Simulation summary

formula & symmetry & method & remark & electron effective mass [m_e] \\
\hline
LiTlInNbTe4 & No. 23 & TASK & - & 0.81 \\
Ca2BiSbO6 & C2/m & DFT-r2SCAN & - & 0.56 \\
CaPbN2 & I-42d & DFT-PBEsol & - & 0.21 \\
Na2YScSeS3 & No. 6 & DFT-r2SCAN & doubtful & 0.67 \\
Sc2PbTiO6 & R3 & DFT-PBEsol & - & 2.93 \\
MgLu2GeO6 & No. 146 & DFT-PBEsol & - & 0.41 \\
CaCd2ZnTe4 & I-4 & DFT-r2SCAN & - & 0.16 \\
SrCa3Cl4Br4 & Cm & DFT-r2SCAN & - & 0.62 \\
Al3P2As & Imm2 & DFT-PBEsol & doubtful & 0.31 \\
Cs2AgAuTe2 & P-6m2 & DFT-HSE06 & doubtful: the gap is so narrow that the bands may be inverted & 0.03 \\
CaMg2NP & No. 123 & SCAN+rVV10 & - & 0.10 \\
zinc lead sulfide ZnPb2S3 & No. 71 & DFT-HSE06 & - & 0.25 \\
NaLiCdSnS3Se & No. 1 & WC & - & 0.22 \\
Mg2Cd3SeTe4 & R3m & r2SCAN+rVV10 & - & 0.14 \\
LaH2I & No. 166 & DFT-r2SCAN & - & 1.88 \\
phosphorus trichloride & No. 173 & GLLB-SC & doubtful & 2.64 \\
Sr2PdPtH8 & C2/m & N12 & - & 0.32 \\
HfSi3C4 & No. 160 & OFR2 & - & 0.75 \\
Sr-Sn compound Sr2Sn & No. 225 & DFT-r2SCAN & - & 0.53 \\
BaSrSn & F-43m & TASK & - & 0.83 \\
CsRbLi2Hg2Te4 & Cmm2 & DFT-r2SCAN & doubtful & 0.41 \\
Mg6SeS5 & P-62m & DFT (LDA) & - & 0.40 \\
Cd3Zn4S6Se & No. 160 & DFT-PBEsol & - & 0.13 \\
Sn3GeS8 & No. 1 & DFT-PBEsol & - & 0.31 \\